Calculated properties

When Cu2ZnGeTe2S2 (space group #42) is calculated with r2SCAN, the total DOS at the Fermi energy calculated with SOC is 0.019 per eV per atom.

We ran r2SCAN+U+rVV10 on Rb2LiMnCl5 (space group #36) and found that its nearest-neighbour Li–Cl distance is 2.24 angstrom, its nearest-neighbour Mn–Cl distance is 2.43 angstrom and its nearest-neighbour Rb–Cl distance is 3.15 angstrom.